DFT results

Calculations on an O atom (bonded to 1 In and 2 Ga; 2.78 Å from the defect) at interstitial H (charge -1; as a hydroxyl; nearest metals Zn at 2.3 Å, In at 2.6 Å, In at 2.7 Å, In at 2.8 Å and Ga at 2.9 Å) in amorphous InGaZnO4 of low density (4.75 g/cm³) with HSE06 on r²SCAN geometries (remark: such values missed their lab check; a learned potential made the glass; metals trap two of the electrons, and in HSE06 such forms are almost never as stable as charge +1; includes a lasting rearrangement of the glass) yield a ¹⁷O quadrupolar coupling constant C_Q of 5.79 MHz.